Computed values

compound & space group & case & method & remark & diffusion activation energy at constant vacancy concentration [eV] \\
\hline
Ti5Si3 (pentatitanium trisilicide) & P6_3/mcm, No. 193 & vacancy-mediated migration of Ir, substituting for Ti, as a complex with a vacant Ti site & r2SCAN meta-GGA & this method missed its lab check & 2.71 \\